Simulation summary

Formula	Space group	Method	Result
SrCaMoTe$_4$ (strontium calcium molybdenum telluride)	No. 62	DFT-r2SCAN	formation energy -0.98 eV/atom
Cu$_2$CdMnIn$_2$O$_6$	No. 6	r2SCAN+U	shear modulus 29 GPa; Young's modulus 80 GPa
perovskite SrIrO3	Pnma	DFT-r2SCAN	largest atomic moment 0.46 μB; magnetisation 0.19 T; size of the spin polarisation at Fermi level 87 %; lead of parallel spins over the best other order 18 meV per magnetic atom
ZrTi$_2$Ni$_3$As (zirconium titanium nickel arsenide)	No. 25	DFT-r2SCAN	volume 14.2 Å³/atom